Computed values

Compound; Space group; Case; Functional; Remark; Total magnetic moment per atom [μB/atom]
CrPt5; Cmmm; -; GGA-PBEsol; -; 0.41
Se8Sn2TaV; P2/m; -; r2SCAN meta-GGA; -; 0.10
F6InMoZn; P312; (11-20) surface plane, 11.0 Å thick; HSE06 hybrid DFT; -; 0.33
Fe2PtPdNi2; P4/mmm; (101) surface, 5.1 Å film; HSE12s; doubtful: the run may have ended in a false, metastable or unconverged electronic or spin state; 1.62
Al4Co6TiW; Pmmm; -; r2SCAN meta-GGA; -; 0.34
CoRhRu; I4mm; -; WC; doubtful; 0.26
hcp nickel; P6_3/mmc; (11-20) surface plane, 3.7 Å thick; GGA-PBEsol; -; 0.77
Ba2NiO6U; Fm-3m; -; GGA-PBEsol; doubtful; 0.20
NiGeO3; R-3; (11-20) surface, 9.9 Å film; r2SCAN+rVV10; -; 0.40
Al2Co3Ga2; R-3m; (10-11) surface plane, 10.2 Å thick; BEEF-vdW; -; 0.12
Co2FeRh; I-4m2; -; r2SCAN meta-GGA; -; 1.91
ScCoRhSn; Pmmm; -; HSE06 hybrid DFT; -; 0.26
Ba2MnO4; I4/mmm; (001) surface plane, 13.1 Å thick; HSE03; not the ground state; 0.43
Fe4NiPt4; I4/mmm; -; HISS; -; 1.64
MnCuSn2S6; Pm; -; vdW-DF; -; 0.44
CrKSeTe; R3m; (11-20) surface plane, 3.9 Å thick; HISS; -; 0.75
FeNb2Ta3; Cmmm; (100) surface plane, 9.0 Å thick; GGA-PBEsol; -; 0.05
CoFe2Ga4Hf2Ir4Ni3; Fmm2; -; BEEF-vdW; -; 0.36
Co4NiPd; P-6m2; (11-20) surface plane, 6.3 Å thick; GGA-PBEsol; -; 1.37
Cl4CrCs2I2In; I4/mmm; -; DFT-LDA; -; 0.30
CsCuF3; P4/mbm; (101) surface plane, 8.4 Å thick; HSE06 hybrid DFT; -; 0.20
Sr2UCu2S5; C2/m; (010) surface, 3.9 Å film; PBEsol+U; -; 0.20
CsNdS2; R-3m; (11-20) surface plane, 4.2 Å thick; GGA-PBEsol; -; 0.75
CrAl4; -; (101) film, about 12 Å thick ({215} on the underlying tetragonal axes), with Au for the outermost Al; HSE06 hybrid DFT; -; 0.61
Se6TlU2; Immm; (100) surface plane, 5.9 Å thick; GGA-PBEsol; -; 0.40
gadolinium tritelluride (GdTe3); Cmcm; -; HSE03; -; 1.75
Ni2Pd13; P-1; -; GGA-PBEsol; -; 0.41
L21 AlMn2Ti; -; -; DFT-LDA; doubtful; 0.76
NiO6SrTe; P312; (11-20) surface plane, 5.0 Å thick; r2SCAN meta-GGA; -; 0.22
Al3Co2; I4/mmm; (101) surface plane, 8.6 Å thick; v2-sregTM; -; 0.27
CrNa3O4; -; (100)-oriented film, ca. 10 Å thick, in the ordered crystal's own setting, outermost O sites occupied by Se; MS-B86bl; -; 0.12
Al3GaMn4Nb4Ru4; P-43m; -; OFR2; -; 0.24